Calculated properties

Calculations on a Ga atom (bonded to 4 O; 3.37 Å from the defect) at an O vacancy holding one H (charge -1; as H on metal; the missing O was bonded to 2 In and 2 Zn; nearest metals Zn at 2.1 Å, In at 2.2 Å, In at 2.3 Å, Zn at 2.3 Å and Ga at 3.4 Å) in low-density amorphous InGaZnO$_4$ (5.24 g/cm³) with HSE06 on r²SCAN geometries (remark: such values missed their lab check; a learned potential made the glass; it may ionize in a larger cell; metals trap two of the electrons, and in HSE06 such forms are almost never as stable as charge +1) yield a quadrupole coupling C_Q of ⁷¹Ga of 17.6 MHz.